Simulation summary

La2PtCu3Al4 in P-4m2, Cd substituting for Al (site 2 of 3), 1 in 16 / SevenNet-0 (machine-learned potential) / energy of substitution: 0.72 eV
Ru4Zn2GaGe in #123, point defect Si_Ge, on 1 of 4 sublattice sites / HSE (remark: doubtful: it includes the strain energy of another functional's geometry) / energy of substitution: -0.79 eV